Simulation summary

With LDA, we obtain for In3PAsSb [P3m1] (+1.5% [1-100]/[0001] shear strain) a total energy per atom referenced to zero strain of 0.448 meV per atom and a shear stress τ of 0.337 GPa. With GGA-PBEsol, we obtain for MnFe6Pt [P4/mmm] (remark: doubtful) a ΔEf of 0.00 eV atom⁻¹. Calculations on K3Ag3Bi2 [P-6m2] with GGA-PBE yield a mean atomic volume of 33.1 Å^3/atom. With GGA-PBE, we obtain for chalcopyrite CuAlS2 [I-42d] a hole eff. mass (directional harmonic avg.) of 0.726 m₀. Measurements on it find a hole mass of 1.1 m_e (single crystal, heavy holes, topmost valence band V1, from exciton translation mass 1.0-1.3, exciton reflectivity analysis). With rev-vdW-DF2, we obtain for 1T-HfSe2 (under biaxial strain of +3% in the (0001) plane, other dimensions fixed) a hole eff. mass (directional harmonic avg.) of 0.545 m₀, a total energy per atom referenced to zero strain of 19.45 meV per atom and a half-trace of the in-plane stress tensor (compression negative) of 3.852 GPa. Calculations on ScAlN2 [I41/amd] with SevenNet-0 (machine-learned potential) yield a mean atomic volume of 10.2 Å^3/atom. With GGA-PBE, we obtain for Li2H [P-3m1] a calculated band gap Eg of 0.00 eV. Calculations on Zr2Nb2MoC5 [R-3m] (+3% biaxial strain in the (11-20) plane, other dimensions held) with GGA-PBE yield a density of states within about 0.2 eV of the Fermi energy of 0.371 states/eV per atom, a total energy per atom referenced to zero strain of 39.95 meV per atom and a half-trace of the in-plane stress tensor (compression negative) of 17.13 GPa.